Calculated properties

* amorphous InGaZn$_{4}$O$_{7}$ capped with amorphous Al$_{2}$O$_{3}$, Sn on Zn's site with added H (charge +3; 3.3 Å into the amorphous InGaZn4O7 from the interface; nearest its centre are O at 1.8 Å, Zn at 2.0 Å and O at 2.0 Å) in a stack: PBEsol on HSE06 geometries (remark: atoms' shifts narrowly missed their lab check; one small model of the interface) initial-state Zn 2p binding-energy shift caused by the defect (one atom 4.0 Å from the defect's centre, the lower in value of 2 sorts there) 0.66 eV, initial-state Zn 2p binding-energy shift caused by the defect (one atom 4.0 Å from the defect's centre, the higher in value of 2 sorts there) 0.75 eV, initial-state O 1s binding-energy shift caused by the defect (one atom 4.1 Å from the defect's centre) 1.23 eV, initial-state O 1s binding-energy shift caused by the defect (one atom 4.5 Å from the defect's centre) 0.43 eV, initial-state O 1s binding-energy shift caused by the defect (one atom 4.6 Å from the defect's centre) 0.43 eV